Computed values

| Compound | System | Method | Remark | BDE(0 K) [eV] |
|---|---|---|---|---|
| gas-phase dissociation TeMe(OtBu) → Te(OtBu) + CH3 | - | r2SCAN-D4//ωB97X-D3(BJ) | not checked against measurements | 2.03 |
| gas-phase dissociation VCpF → VF + Cp | - | r2SCAN-D4//ωB97X-D3(BJ) | not checked against measurements | 4.48 |
| gas-phase dissociation RhCp(vtms)(CO) → RhCp(CO) + SiMe3(vinyl) | vtms: vinyltrimethylsilane | B2GP-PLYP-D3(BJ)//ωB97X-D3(BJ) | not checked against measurements; a ground state's spin is unsure | 2.32 |
| gas-phase dissociation BMe2(Me-amd) → BMe(Me-amd) + CH3 | Me-amd: N,N'-dimethylacetamidinato | r2SCAN-D4//ωB97X-D3(BJ) | not checked against measurements | 3.15 |
| gas-phase dissociation BMe2Ph → BMePh + CH3 | - | PBE0-D3(BJ)//ωB97X-D3(BJ) | not checked against measurements | 4.29 |
| gas-phase removal of the pyridine ligand from LaCl3(py) to give bare LaCl3 | py: pyridine | B2GP-PLYP-D3(BJ)//ωB97X-D3(BJ) | not checked against measurements | 1.52 |
| gas-phase dissociation SbCl2(OtBu) → SbCl2 + OtBu | - | B2GP-PLYP-D3(BJ)//ωB97X-D3(BJ) | not checked against measurements | 3.21 |
| gas-phase dissociation Pt(CO)3(CNMe) → Pt(CO)2(CNMe) + CO | CNMe: methyl isocyanide | r2SCAN-D4//ωB97X-D3(BJ) | not checked against measurements | 0.82 |
| splitting of a free NbCl5(PH3) molecule into neutral NbCl4(PH3) and Cl fragments | - | CCSD(T)//ωB97X-D3(BJ) | not checked against measurements | 2.92 |
| the gas-phase dissociation NiF(iPr-amd) → Ni(iPr-amd) + F | iPr-amd: N,N'-diisopropylacetamidinato | ωB97M-V//ωB97X-D3(BJ) | not checked against measurements | 5.03 |
| gas-phase dissociation SbH2(OSiMe3) → SbH(OSiMe3) + H | - | ωB97M-V//ωB97X-D3(BJ) | not checked against measurements | 2.69 |
| the gas-phase dissociation Ru(NH2)(hfac)(CO)2 → Ru(hfac)(CO)2 + NH2 | hfac: hexafluoroacetylacetonato | ωB97M-V//ωB97X-D3(BJ) | not checked against measurements | 2.12 |
| gas-phase dissociation Hf(OMe)4(thf) → Hf(OMe)3(thf) + OCH3 | thf: tetrahydrofuran | ωB97M-V//ωB97X-D3(BJ) | not checked against measurements | 5.11 |
| gas-phase dissociation La(NEtMe)2(OH) → La(NEtMe)(OH) + NEtMe | - | ωB97M-V//ωB97X-D3(BJ) | not checked against measurements | 3.44 |
| gas-phase dissociation Cr(CO)5(CNMe) → Cr(CO)4(CNMe) + CO | CNMe: methyl isocyanide | PBE0-D3(BJ)//ωB97X-D3(BJ) | not checked against measurements | 1.86 |
| vapor-phase TiCl4(NH3) splitting into neutral TiCl4 and NH3 fragments | - | CCSD(T)//ωB97X-D3(BJ) | not checked against measurements; some of this molecule's thresholds have a large triples correction | 0.66 |